Calculated properties

hexamethyldisiloxane adsorbed on α-cristobalite SiO2(101) with 4.9 single silanols per nm², undissociated, 0.61 molecules/nm² by r2SCAN+rVV10 => deformation energy of the surface 0.12 eV, deformation energy of the adsorbate 0.04 eV, interaction energy of the deformed adsorbate and surface -1.02 eV, nonlocal dispersion term of the adsorption energy -0.46 eV